First-principles data

According to optB88-vdW//rev-vdW-DF2, SiH4 adsorbed on Mo(321) precovered with 10.8 F per nm² (1.11 nm² cell) (remark: the same calculation in rev-vdW-DF2 missed its lab check on clean surfaces; the layer rearranges into a higher form than its reference, and a lower one may exist; an adsorbed state may be short-lived; it may split as it lands) has a binding energy to the surface (negative if bound) of -0.55 eV.
According to r²SCAN+rVV10//rev-vdW-DF2, CH3CH(CH3)CH3 adsorbed on Al-terminated γ-TiAl(110) precovered with 4.4 Al(CH3) per nm² (1.37 nm² cell) (remark: the same calculation in rev-vdW-DF2 missed its lab check on clean surfaces; the slab's lower magnetic state isn't used) has a binding energy to the surface (negative if bound) of -0.31 eV and an adsorption energy relative to that on the clean surface (positive = destabilized) of 0.00 eV.
At the optB88-vdW//rev-vdW-DF2 level, H2 on CH2CHCH2/Ru(0001) at a precoverage of 2.9 CH2CHCH2/nm² (supercell area of 1.02 nm²) (remark: the same calculation in rev-vdW-DF2 missed its lab check on clean surfaces) shows a binding energy to the surface (negative if bound) of -0.34 eV.
At the rev-vdW-DF2 level, SiH4 adsorbed on Si-terminated IrSi(011) (axes b < a < c) precovered with 5.1 F per nm² (1.57 nm² cell) (remark: this method missed its lab check on clean surfaces; an adsorbed state may be short-lived; it may split as it lands) shows a binding energy to the surface (negative if bound) of -0.55 eV.
At the optB88-vdW//rev-vdW-DF2 level, CuI adsorbed on Al-terminated θ-CuAl2(001) precovered with 21.9 Cu per nm² (1.46 nm² cell) (remark: the same calculation in rev-vdW-DF2 missed its lab check on clean surfaces; the surface itself rearranges; the layer rearranges into a lower form than its reference; an adsorbed state may be short-lived; it may split as it lands; the layer has a lower arrangement that the search missed; the layer is metastable) shows a binding energy to the surface (negative if bound) of -3.22 eV.
According to r²SCAN+rVV10//rev-vdW-DF2, AlHF2 on Al-terminated Ni2Al3(10-11) (remark: the same calculation in rev-vdW-DF2 missed its lab check) has a binding energy to the surface (negative if bound) of -2.60 eV and a formation energy (reference species: Al(s), HF(g), H2(g)) of -4.77 eV.
According to HSE06-D3//r²SCAN+rVV10, ZrCp(NMe2)3 adsorbed on hydroxylated wurtzite ZnO(0001), with 5.6 bridging OH per nm² (associative (non-dissociative) adsorption at 0.92 nm⁻²) (remark: not checked against measurements; partly dissociated, with a bond stretched by over 18%; the slab has an unscreened polarization field; a bond of the surface opens) has a ΔE_ads (negative means binding) of -2.41 eV.
According to RPBE-D3//r²SCAN+rVV10, EtSH adsorbed on α-cristobalite SiO2(101) with 4.9 NH2 per nm² (associative (non-dissociative) adsorption at 0.61 nm⁻²) (remark: not checked against measurements; the surface is metastable, as it has a lower form) has a ΔE_ads (negative means binding) of -0.56 eV.
According to r²SCAN+rVV10, adsorbed OH on bare Ni(100) (associative (non-dissociative) adsorption at 1.04 nm⁻²) (remark: this method missed its lab check) has a ΔE_ads (negative means binding) of -4.05 eV.
At the r²SCAN+rVV10//rev-vdW-DF2 level, CoCp(CO)2 adsorbed on Co/Si-terminated CoSi(100) precovered with 6.4 Cl per nm² (1.56 nm² cell) (remark: the same calculation in rev-vdW-DF2 missed its lab check on clean surfaces; the surface itself rearranges; the energy of spin polarization is rev-vdW-DF2's; the layer rearranges into a higher form than its reference, and a lower one may exist; the slab's lower magnetic state isn't used) shows a binding energy to the surface (negative if bound) of -1.57 eV and an adsorption energy relative to that on the clean surface (positive = destabilized) of 0.93 eV.
According to r²SCAN+rVV10, adsorbed BF3 on bare Pt(111) (associative (non-dissociative) adsorption at 0.94 nm⁻²) (remark: this method missed its lab check) has a ΔE_ads (negative means binding) of -0.34 eV.
At the r²SCAN+rVV10 level, Hf(NMe2)4 adsorbed on fluorinated hexagonal La2O3(0001), with 15.0 F per nm² (associative (non-dissociative) adsorption at 0.83 nm⁻²) (remark: not checked against measurements; one of several forms of this termination; the surface is metastable, as it has a lower form) shows a ΔE_ads (negative means binding) of -1.98 eV.
According to rev-vdW-DF2, NO adsorbed on Rh(111) precovered with 3.0 PF3 per nm² (1.01 nm² cell) (remark: this method missed its lab check on clean surfaces) has a binding energy to the surface (negative if bound) of -2.67 eV and an adsorption energy relative to that on the clean surface (positive = destabilized) of 0.01 eV.
According to r²SCAN+rVV10, BCl3 adsorbed on fluorinated bixbyite In2O3(111), with 10.1 F per nm² (coverage 0.56 per nm², intact) (remark: not checked against measurements; one of several forms of this termination; a bond of the surface opens) has a ΔE_ads (negative means binding) of -1.69 eV.
According to rev-vdW-DF2, C2H4 on CO/Ir(211) at a precoverage of 4.4 CO/nm² (supercell area of 1.82 nm²) (remark: this method missed its lab check on clean surfaces) has a binding energy to the surface (negative if bound) of -1.64 eV.
At the rev-vdW-DF2 level, SiH3N(CH3)2 adsorbed on Si-terminated C54-TiSi2(111) precovered with 1.7 C6H6 per nm² (1.82 nm² cell) (remark: this method missed its lab check on clean surfaces) shows a binding energy to the surface (negative if bound) of -1.05 eV.
According to r²SCAN+rVV10//rev-vdW-DF2, adsorbed Si3H8 on the Si-terminated tetragonal-phase WSi2(112) slab with a preadsorbed N(CH3)2 coverage of 4.0 nm⁻² (supercell area of 1.24 nm²) (remark: the same calculation in rev-vdW-DF2 missed its lab check on clean surfaces) has a binding energy to the surface (negative if bound) of -0.44 eV and an adsorption energy relative to that on the clean surface (positive = destabilized) of 0.08 eV.
According to r²SCAN+rVV10//rev-vdW-DF2, SiH3OC(CH3)(CHC(CH3)(O)) adsorbed on Ni/Si-terminated NiSi(010) (axes b < a < c) (remark: the same calculation in rev-vdW-DF2 missed its lab check; a lower, chelated state may have been missed) has a binding energy to the surface (negative if bound) of -3.73 eV and a formation energy relative to CH4(g), H2O(g), SiH4(g) and H2(g) of 2.11 eV.
At the ωB97M-V//r²SCAN+rVV10 level, HCOOH adsorption on GaN(0001) covered by NH2 on 0.75 and NH3 on 0.25 of the top Ga atoms (associative (non-dissociative) adsorption at 0.95 nm⁻²) (remark: not checked against measurements; the slab has an unscreened polarization field; at best metastable, as a reacted form is lower in r2SCAN+rVV10) shows a ΔE_ads (negative means binding) of -0.55 eV.
At the rev-vdW-DF2//r²SCAN+rVV10 level, pyridine adsorbed on AlN(0001), with OH on three in four of the top Al atoms and H2O on the rest (associative (non-dissociative) adsorption at 1.00 nm⁻²) (remark: not checked against measurements; the slab has an unscreened polarization field; the surface is metastable, as it has a lower form) shows a ΔE_ads (negative means binding) of -0.55 eV.
According to r²SCAN+rVV10//rev-vdW-DF2, atomic I adsorbed on Al-terminated Al3Ti(110) precovered with 5.7 Al(CH3) per nm² (1.4 nm² cell) (remark: the same calculation in rev-vdW-DF2 missed its lab check on clean surfaces; the layer has a lower arrangement that the search missed; the search may have missed a lower arrangement of the layer) has a binding energy to the surface (negative if bound) of -2.67 eV and an adsorption energy relative to that on the clean surface (positive = destabilized) of 0.07 eV.
According to RPBE//rev-vdW-DF2, Al[CH3C(NCH3)2](C2H5)2 adsorbed at the Al-terminated (100) facet of NiAl (Me-amd: N,N'-dimethylacetamidinate) (remark: the same calculation in rev-vdW-DF2 missed its lab check; a bond is so stretched that an adsorbate may be little more than its pieces) has a binding energy to the surface (negative if bound) of -1.00 eV and an E_f (vs. Al(s), CH4(g), NH3(g), H2(g)) of 6.56 eV.
According to ωB97M-V//r²SCAN+rVV10, trisilylamine adsorbed on bare bixbyite Y2O3(111) (associative (non-dissociative) adsorption at 0.52 nm⁻²) (remark: not checked against measurements; at best metastable, as a reacted form is lower in r2SCAN+rVV10) has a ΔE_ads (negative means binding) of -2.09 eV.
According to ωB97M-V//r²SCAN+rVV10, SiMe3(NMe2) adsorbed on bare amorphous Al2O3 (associative (non-dissociative) adsorption at 0.90 nm⁻²) (remark: not checked against measurements; one small patch, and a learned potential made the glass; at best metastable, as a reacted form is lower in r2SCAN+rVV10) has a ΔE_ads (negative means binding) of -1.99 eV.
At the HSE06-D3//r²SCAN+rVV10 level, octafluorocyclobutane adsorbed on bare GaAs(110) (associative (non-dissociative) adsorption at 0.74 nm⁻²) (remark: the same calculation in r2SCAN+rVV10 missed its lab check) shows a ΔE_ads (negative means binding) of -0.35 eV.
At the rev-vdW-DF2//r²SCAN+rVV10 level, Si2Cl6 adsorption on Ge(100)-2×1 with a single H on each atom of every dimer (associative (non-dissociative) adsorption at 0.78 nm⁻²) (remark: not checked against measurements) shows a ΔE_ads (negative means binding) of -0.44 eV.
According to ωB97M-V//r²SCAN+rVV10, octafluorocyclobutane adsorbed on fluorinated rutile SnO2(110), with 4.7 terminal F and 4.7 bridging F per nm² (associative (non-dissociative) adsorption at 0.78 nm⁻²) (remark: not checked against measurements; depends on the slab's thickness) has a ΔE_ads (negative means binding) of -0.48 eV.
According to r²SCAN+rVV10, Si(OEt)4 adsorbed on bare Pd(111) (associative (non-dissociative) adsorption at 0.95 nm⁻²) (remark: this method missed its lab check) has a ΔE_ads (negative means binding) of -1.76 eV.
According to rev-vdW-DF2//r²SCAN+rVV10, XeF2 adsorbed on bare In0.5Ga0.5As(110) (coverage 0.69 per nm², intact) (remark: the same calculation in r2SCAN+rVV10 missed its lab check; the alloy is an ordered stand-in; at best metastable, as a reacted form is lower in r2SCAN+rVV10) has a ΔE_ads (negative means binding) of -0.55 eV.
According to RPBE//rev-vdW-DF2, SiH2Cl2 on the Si-terminated (10-12) surface of TaSi2 precovered with 6.5 I/nm² (supercell area of 1.53 nm²) (remark: the same calculation in rev-vdW-DF2 missed its lab check on clean surfaces; the surface itself rearranges; an adsorbed state may be short-lived; it may split as it lands; the search may have missed a lower arrangement of the layer) has a binding energy to the surface (negative if bound) of 0.11 eV.
According to r²SCAN+rVV10, WCl6 adsorbed on Si(100)-(2×1), with one OH and one H on each dimer, and every OH on the same side of the row (coverage 0.85 per nm², intact) (remark: not checked against measurements; the gap nearly closes, so it's sensitive to the cell and method; the surface is metastable, as it has a lower form; at best metastable, as a reacted form is lower in r2SCAN+rVV10) has a ΔE_ads (negative means binding) of -0.78 eV.
According to RPBE-D3//r²SCAN+rVV10, Mo(CO)6 on the chlorinated monoclinic HfO2 (-111) surface (Cl: 2.3 terminal, 6.9 bridging per nm²) (associative (non-dissociative) adsorption at 0.76 nm⁻²) (remark: not checked against measurements) has a ΔE_ads (negative means binding) of -0.45 eV.